- (0001) face of bare cobalt, ordered monolayer of the amine C12H27N (R-NH2 → RNH2*, R = dodecyl), molecular coverage 3.81 nm⁻², 1 per periodic cell: optB88-vdW on rev-vdW-DF2 geometries (remark: not checked against measurements; uncertain by about 0.2 μB) Δμ_spin of the ferromagnetic slab (coated − uncoated) -0.2 μB per molecule